According to LAK, Cs6RbKAu4P4 (space group Cm) (remark: doubtful: it includes the strain energy of another functional's geometry) has an energy of mixing from Cs3KAu2P2 and Cs3RbAu2P2 in the Pm structure of -0.273 meV/atom.